Simulation summary

Q: What does r2SCAN+rVV10 give for P21/c HfO2 with 6.25% of the cations replaced by Co, charge-balanced by O vacancies at 3.12% site concentration (stress-free, one quasi-random Hf30Co2O62 cell)?
A: The effective coordination number (ECN) of Co is 5.5, the average bond length lav of Co is 2.110 Å, the effective coordination number (ECN) of Hf is 6.6, the average bond length lav of Hf is 2.118 Å, the effective coordination number (ECN) of O is 3.4 and the average bond length lav of O is 2.119 Å.

Q: What does r2SCAN+rVV10 give for Co-doped orthorhombic Pbcn HfO2 with 3.12% of cation sites doped and charge-compensating O vacancies on 1.56% of O sites (stress-free, one quasi-random Hf31CoO63 cell)?
A: The effective coordination number (ECN) of Co is 4.9, the average bond length lav of Co is 2.041 Å, the effective coordination number (ECN) of Hf is 5.8, the average bond length lav of Hf is 2.077 Å, the effective coordination number (ECN) of O is 2.9 and the average bond length lav of O is 2.077 Å.

Q: What does r2SCAN+rVV10 give for P42/nmc tetragonal Hf0.5Zr0.5O2, Co on 3.12% of cation sites, compensating O vacancies on 1.56% of O sites (stress-free, one quasi-random Zr16Hf15CoO63 cell)?
A: The effective coordination number (ECN) of Co is 4.3, the average bond length lav of Co is 2.047 Å, the effective coordination number (ECN) of Hf is 6.6, the average bond length lav of Hf is 2.134 Å, the effective coordination number (ECN) of Zr is 6.7 and the average bond length lav of Zr is 2.154 Å.

Q: What does r2SCAN+rVV10 give for monoclinic (P21/c) HfO2 with Co on 9.38% of the cation sites and compensating vacancies on 4.69% of the O sites (stress-free, one quasi-random Hf29Co3O61 cell)?
A: The effective coordination number (ECN) of Co is 5.6, the average bond length lav of Co is 2.114 Å, the effective coordination number (ECN) of Hf is 6.5, the average bond length lav of Hf is 2.115 Å, the effective coordination number (ECN) of O is 3.4 and the average bond length lav of O is 2.116 Å.